{"compound": "FeLaCaO4", "space_group": "C222_1, #20", "method": "r2SCAN+U", "ΔEf [eV/atom]": -2.91}